DFT results

When the (110) surface of Hf4Fe4Ge7 (I4/mmm) is calculated with r²SCAN, the adsorption energy of intact H2O (r²SCAN) is -1.09 eV.

We ran r²SCAN on the Hf2CBi (0001) surface (P63/mmc) and found that its adsorption energy of intact H2O (r²SCAN) is -1.05 eV.

When the (001) surface of ZrMnIr (Imma) is calculated with r²SCAN, the adsorption energy of intact H2O (r²SCAN) is -1.14 eV.

We ran r²SCAN on the (101) surface of ZrGeSb (P4/nmm) and found that its adsorption energy of intact H2O (r²SCAN) is -1.17 eV.

We ran r²SCAN on the Nd2Cd7 (0001) surface (P-3m1) and found that its adsorption energy of intact H2O (r²SCAN) is -0.27 eV.

We ran r²SCAN on the (110) surface of Fe8Ni (I4/mmm) and found that its adsorption energy of intact H2O (r²SCAN) is -0.50 eV.

When the MgZr3Zn4 (100) surface (I4/mmm) is calculated with r²SCAN, the adsorption energy of intact H2O (r²SCAN) is -0.96 eV.

When the Zr5ZnPb3 (0001) surface (P63/mcm) is calculated with r²SCAN, the adsorption energy of intact H2O (r²SCAN) is -0.97 eV.

We ran r²SCAN on the Fe2Co3 (105) surface (I4/mmm) and found that its adsorption energy of intact H2O (r²SCAN) is -0.51 eV.

We ran r²SCAN on the bismuth oxytelluride (100) surface (I4/mmm) and found that its adsorption energy of intact H2O (r²SCAN) is -0.59 eV.

When the Ni3PdSn4 (001) surface (P21/m) is calculated with r²SCAN, the adsorption energy of intact H2O (r²SCAN) is -0.30 eV.

When the MnFe2Sn3 (001) surface (Cmmm) is calculated with r²SCAN, the adsorption energy of intact H2O (r²SCAN) is -0.35 eV.

We ran r²SCAN on the (001) surface of Tb4Bi3Te (I4/mmm) and found that its adsorption energy of intact H2O (r²SCAN) is -0.89 eV.

When the rock salt zirconium carbide (100) surface (Fm-3m) is calculated with r²SCAN, the adsorption energy of intact H2O (r²SCAN) is -0.67 eV.

We ran r²SCAN on the TiTaC2 (10-14) surface (R-3m) and found that its adsorption energy of intact H2O (r²SCAN) is -0.59 eV.

We ran r²SCAN on the Co3InSn2 (0001) surface (P6/mmm) and found that its adsorption energy of intact H2O (r²SCAN) is -0.23 eV.

When the Sc3AsTe2 (10-1) surface (C2/m) is calculated with r²SCAN, the adsorption energy of intact H2O (r²SCAN) is -0.85 eV.

We ran r²SCAN on the Hf6N (11-22) surface (P-31c) and found that its adsorption energy of intact H2O (r²SCAN) is -1.01 eV.

When the BaCoSi2 (010) surface (Cmcm) is calculated with r²SCAN, the adsorption energy of intact H2O (r²SCAN) is -0.72 eV.

When the Nb3Ni (111) surface (Pm-3n) is calculated with r²SCAN, the adsorption energy of intact H2O (r²SCAN) is -1.03 eV.

We ran r²SCAN on the (0001) surface of YAgAl2 (R-3m) and found that its adsorption energy of intact H2O (r²SCAN) is -0.99 eV.

We ran r²SCAN on the Pt3Ge (101) surface (I4/mcm) and found that its adsorption energy of intact H2O (r²SCAN) is -0.42 eV.

When the (001) surface of Ta8Sn (I4/mmm) is calculated with r²SCAN, the adsorption energy of intact H2O (r²SCAN) is -0.95 eV.

We ran r²SCAN on the Hf2Ti2C3 (31-1) surface (C2/m) and found that its adsorption energy of intact H2O (r²SCAN) is -0.80 eV.

We ran r²SCAN on the Ni7PdSi8 (-111) surface (P-1) and found that its adsorption energy of intact H2O (r²SCAN) is -0.56 eV.

When the (001) surface of Ta3In (P4/mmm) is calculated with r²SCAN, the adsorption energy of intact H2O (r²SCAN) is -0.79 eV.

We ran r²SCAN on the In3SbS2 (011) surface (Immm) and found that its adsorption energy of intact H2O (r²SCAN) is -0.44 eV.

We ran r²SCAN on the La5Te7 (12-1) surface (P-1) and found that its adsorption energy of intact H2O (r²SCAN) is -0.86 eV.

When a (001) slab of umangite (Cu3Se2) is calculated with r²SCAN, the adsorption energy of intact H2O (r²SCAN) is -0.68 eV.

We ran r²SCAN on the Hf4C3 (001) surface (C2/m) and found that its adsorption energy of intact H2O (r²SCAN) is -1.08 eV.

We ran r²SCAN on the Hf3Cu2Ge3 (130) surface (Cmcm) and found that its adsorption energy of intact H2O (r²SCAN) is -1.00 eV.

We ran r²SCAN on the MnFe3Al4 (104) surface (P4/mmm) and found that its adsorption energy of intact H2O (r²SCAN) is -0.37 eV.